First-principles data

[r2SCAN+rVV10] HfTi3Pd2 (P4mm): D(E) averaged from about 0.2 eV below to about 0.2 eV above EF = 0.626 states/eV per atom
[r2SCAN] In3Al2SbAs4 (Cm): volumetric mass density = 5.000 g/cm^3, mean nearest-neighbour distance = 2.540 Å, unit-cell parameter a = 14.14 Å, cell length b = 4.250 Å, unit-cell edge length c = 10.42 Å, lattice angle β of the conventional cell = 119.6 deg
[PBEsol] orthorhombic inverse perovskite Sr3SiO(0 0 1) surface, 14.1 Å film: VBM depth below vacuum = 1.8 eV
[r2SCAN] Pb4SnSe2Te3(0 1 0) surface (Imm2), 6.3 Å film: VBM depth below vacuum = 4.4 eV
[PBEsol] ScBiO3(0 0 1) surface (Pnma), 11.1 Å film: surface energy per unit area = 1.0 J/m2
[r2SCAN] Ba2HfSe4(1 0 0) surface (I4/mmm), 12.8 Å film: VBM depth below vacuum = 4.6 eV
[SevenNet-0 (machine-learned potential)] MgAl4O7 (C2/c), neutral O vacancy (V_O) (site 3 of 4), 48-atom cell, from the pure elements: defect formation enthalpy ΔHf = 7.0 eV
[TM] HAlSO5 (C2/c): calculated width of the largest electronic gap close to EF = 6.122 eV, calculated E_gap (HOMO-LUMO) = 6.122 eV
[MS0] Ca2AgN (Cmcm) (remark: doubtful: it includes the strain energy of another functional's geometry): formation enthalpy = -0.6 eV per atom
[evGW0@r2SCAN] spinel Mg2SiO4, Cd substitutional on Si (Cd_Si), 25% Cd (remark: doubtful: the cells may differ in a second way, such as a distortion that only some of them made, so their differences needn't come from the stated change): calculated width of the largest electronic gap close to EF = 2.971 eV, calculated E_gap (HOMO-LUMO) = 2.064 eV; vs lab value: undoped Mg2SiO4 (forsterite, Pnma): band gap 8.8 eV (298 K, approximate value)
[PET-OMAD-S (machine-learned potential)] Zr3PtN (Cmcm): volume = 17 Å³/atom
[r2SCAN] Cd4HgS4Se (Imm2): formation enthalpy = -0.7 eV per atom
[PBEsol] Ba3Pt4Zn7 (P-1): D(E) averaged from about 0.4 eV below to about 0.4 eV above EF = 0.439 states/eV per atom
[r2SCAN] Ti2WSi2 (P4/mbm), neutral W vacancy (V_W), 30-atom cell, from the pure elements: defect formation enthalpy ΔHf = 2.7 eV
[rMS-RPBEl] LaYInGa (F-43m), (110) surface, 7.9 Å film: work function Φ = 3.3 eV
[HISS] GeAs2, neutral antisite Ge on the As sublattice (Ge_As) (site 4 of 4) in a sheet, 48-atom cell (remark: doubtful): calculated width of the largest electronic gap close to EF = 0.884 eV